First-principles data

Calculations on a pair of nitrogen and oxygen interstitials in Mo in Im-3m (periodic simulation cell of 108 sites) with r2SCAN (remark: not checked against measurements; the interaction reaches far, so further shells and periodic images may matter; only an order of magnitude, with no vibrational entropy) yield a log₁₀ K_pair at 100 °C (dilute-limit equilibrium ratio of pair concentration to the product of isolated-solute concentrations, all per host atom) of 7.8 and a log₁₀ K_pair at 400 °C (dilute-limit equilibrium ratio of pair concentration to the product of isolated-solute concentrations, all per host atom) of 4.5. Calculations on the Al-Mn pair (Al on Cu's site and Mn on Cu's site) in Cu in Fm-3m (108-site supercell) with RPBE on rescaled r2SCAN geometries (remark: not checked against measurements; only an order of magnitude, with no vibrational entropy) yield a log₁₀ K_pair at 100 °C (dilute-limit equilibrium ratio of pair concentration to the product of isolated-solute concentrations, all per host atom) of 1.6 and a log₁₀ K_pair at 400 °C (dilute-limit equilibrium ratio of pair concentration to the product of isolated-solute concentrations, all per host atom) of 1.6.